DFT results

When BaZnBi3 (space group Pmn21) is calculated with r²SCAN+rVV10, the Zn–Bi nearest-neighbor distance is 2.74 Å and the Ba–Bi nearest-neighbor distance is 3.40 Å. When Rb<sub>2</sub>NpCl<sub>4</sub>F<sub>2</sub> (space group C2/m) is calculated with r²SCAN+rVV10, the formation energy per atom is -2.78 eV/atom. When Ti<sub>4</sub>NiSi<sub>4</sub> (space group Pnma) is calculated with r²SCAN, the V<sub>zz</sub>(Ni) is -2.53 ×10²¹ V/m², the Ni-site field-gradient asymmetry parameter is 0.38, the Ni NQCC (absolute value) is 9.91 MHz and the highest pure quadrupole resonance frequency of nickel is 5.07 MHz. We ran r²SCAN on TaCo<sub>4</sub>Ga<sub>3</sub> (space group I4/mmm) and found that its μ_Ta is -0.13 Bohr magnetons and its μ_Co is 0.84 Bohr magnetons.